When ordered HfS₁.₂Se₀.₈ (C2/m, monoclinic) is calculated with r2SCAN+D3(BJ), the unit-cell parameter a is 13.65 Å, the length of lattice vector b is 3.683 Å and the unit cell dimension c is 14.16 Å.

When the Ga₂SSeTe (010) surface (Cc, monoclinic) (10.3 Å film) is calculated with r²SCAN, the calculated VBM–CBM gap is 1.2 eV.